compound	symmetry	system	method	remark	result
MgPbSn2Te4	P2/m, no. 10	(001) biaxial strain, ε = +4.5%	r2SCAN	without LO-TO splitting	maximum zone-center phonon frequency (no LO-TO splitting) 148 cm^-1
Y2RuNi	P4/mmm, no. 123	-	PBEsol	without LO-TO splitting	maximum zone-center phonon frequency (no LO-TO splitting) 223 cm^-1
Zr2PdSb3	P-4m2, no. 115	(001) biaxial strain, ε = +3%	MS-B86bl	-	electronic density of states near the Fermi level (within about 0.2 eV) 0.552 states/eV per atom; strain energy E_s 19.05 meV/atom; ⟨σ_∥⟩ (tension positive) 4.473 GPa
Ti3Zn2Ga	P-3m1, no. 164	-	BEEF-vdW	-	V/N 15.8 Å³/atom
Zr2Cu3	P4/nmm, no. 129	-	MACE-MPA-0 (machine-learned potential)	-	V/N 16.4 Å³/atom
MgPb2ZnSe4	P-42m, no. 111	keeping the MgCd2ZnSe4 lattice	r2SCAN	-	average nearest-neighbor distance 2.479 angstrom; ⟨d⟩ from the Pb site to its 4 NNs 2.795 angstrom
NaMoCl6	R-3, no. 148	-	vdW-DF	-	magnetization M 0.12 μB per atom
MoPt5	Cmmm, no. 65	-	PBEsol	-	K_0 289 GPa